the MoO2I2 + Si → MoO2I + SiI reaction with all species adsorbed on Mo(321) was studied in optB88-vdW//rev-vdW-DF2 (remark: this method puts whole depositions too far uphill), where its reaction energy relative to isolated adsorbed species, without coadsorbate interactions equals 1.98 eV.